First-principles data

Task: estimate the r2SCAN meta-GGA result for Gd₃Ga₅O₁₂ (Ia3̄d).
Answer: net moment 0.00 μB/atom

Task: estimate the r2SCAN+U result for Mo2P4O15 (P21).
Answer: shear modulus 36.7 GPa, Young's modulus 84.5 GPa, Poisson ratio 0.15, density 3.19 g/cm³, hydrostatic bulk modulus 38.2 GPa and universal anisotropy index 1.1

Task: estimate the r2SCAN meta-GGA result for Gd₃InN (Pm3̄m).
Answer: mean Bader charge (Gd) 1.34 e, mean Bader charge (In) -2.11 e and mean Bader charge (N) -1.92 e

Task: estimate the r2SCAN+rVV10 result for CuTa₂Se₅ (Cmcm).
Answer: computed band gap with spin-orbit coupling 0.00 eV

Q: What does r2SCAN meta-GGA give for Ca₄Mg₃Zn (P4/mmm)?
A: The mean Bader basin volume (Ca) is 17.6 Å³, the mean Bader basin volume (Mg) is 42.2 Å³ and the mean Bader basin volume (Zn) is 38.4 Å³.

Q: What does r2SCAN+rVV10 give for Rb₂Au₂ZrSe₄ (C222)?
A: The mean electron mass is 0.28 m_e.

Task: estimate the r2SCAN meta-GGA result for K3Pd3P2 (R-3m).
Answer: mean Bader basin volume (K) 20.8 Å³, mean Bader basin volume (Pd) 22.8 Å³ and mean Bader basin volume (P) 29.6 Å³

Q: What does r2SCAN meta-GGA give for K₃Li₂RhF₉ (P3̄m1)?
A: The site moments (Rh) is 0.58 μB.